First-principles data

Q: What does rev-vdW-DF2//r2SCAN+rVV10 give for pyridine adsorbed on amorphous SiO2 with 4.1 F per nm² (coverage 0.69 per nm², intact) (remark: not checked against measurements; one small patch, and a learned potential made the glass; the surface is metastable, as it has a lower form)?
A: The adsorption energy (negative if bound) is -0.62 eV.

Task: estimate the rev-vdW-DF2//r2SCAN+rVV10 result for RuCp2 adsorbed on fluorinated α-Al2O3(0001), with 15.3 bridging F per nm² (coverage 0.73 per nm², intact) (remark: not checked against measurements).
Answer: adsorption energy (negative if bound) -0.35 eV

Task: estimate the ωB97M-V//r2SCAN+rVV10 result for NH$_2$ on a clean silicon (100) surface, p(2×2) reconstruction with asymmetric (buckled) dimers (coverage 0.85 per nm², intact) (remark: the same calculation in r2SCAN+rVV10 missed its lab check).
Answer: adsorption energy (negative if bound) -3.78 eV

Q: What does rev-vdW-DF2//r2SCAN+rVV10 give for OH adsorbed on the clean m-HfO$_2$(001) surface (coverage 0.95 per nm², intact) (remark: not checked against measurements; the surface is metastable, as it has a lower form; a bond of the surface opens)?
A: The adsorption energy (negative if bound) is -2.67 eV.